Calculated properties

We ran r²SCAN on the 24 Ga atoms in low-density amorphous structure of InGaZnO4 at 5.24 grams per cubic centimetre (quenched, defect-free, sample ID 1) (remark: such values missed their lab check; a learned potential made the glass) and found that its mean absolute C_Q(⁷¹Ga) (all sites) is 16.2 MHz, its ⁷¹Ga QCC C_Q (mean magnitude over the 20 atoms with oxygen coordination number 4) is 16.3 MHz and its ⁷¹Ga QCC C_Q (mean magnitude over the 4 atoms with oxygen coordination number 5) is 15.5 MHz. When the 12 Ga atoms in amorphous 3:1:2 indium-gallium-zinc oxide (quenched, defect-free, sample ID 6) is calculated with HSE06 on r2SCAN geometries (remark: such values missed their lab check; a learned potential made the glass), the mean absolute C_Q(⁷¹Ga) (all sites) is 14.6 MHz, the ⁷¹Ga QCC C_Q (mean magnitude over the 8 atoms with oxygen coordination number 4) is 17.7 MHz and the ⁷¹Ga QCC C_Q (mean magnitude over the 4 atoms with oxygen coordination number 5) is 8.20 MHz. When the 36 Ga atoms in amorphous 1:3:2 indium-gallium-zinc oxide (quenched, defect-free, sample ID 3) is calculated with r2SCAN with semicore states (remark: such values missed their lab check; a learned potential made the glass), the mean absolute C_Q(⁷¹Ga) (all sites) is 19.6 MHz, the ⁷¹Ga QCC C_Q (mean magnitude over the 22 atoms with oxygen coordination number 4) is 20.6 MHz and the ⁷¹Ga QCC C_Q (mean magnitude over the 14 atoms with oxygen coordination number 5) is 18.0 MHz.